{"compound": "CH3C(CH3)N* fragmentation step giving CH3CN* + CH3* on a TiN(100) slab with an N/Ti mixed termination", "method": "rev-vdW-DF2", "stretched C–C distance of the dissociating bond in the transition state [angstrom]": 2.21, "imaginary frequency of the transition state (magnitude, rigid slab) [1/cm]": 555, "total net Bader charge of the adsorbed species in the TS geometry [e]": -0.61, "change in forward activation energy on including zero-point energy [eV]": -0.10}